Simulation summary

formula, space group, functional, result
Bi₅FO₇, C2/m, r2SCAN+SOC, SOC-induced valence-band spin splitting 0.00 meV; k-linear spin-splitting coefficient of the valence band 0.00 eV Å; spin splitting ΔCB 0.00 meV; conduction-band spin-splitting constant α 0.00 eV Å
CoIrSb₂Ti₂, Pm, r2SCAN+SOC, SOC-induced valence-band spin splitting 0.00 meV; spin splitting ΔCB 6 meV; conduction-band spin-splitting constant α 0.11 eV Å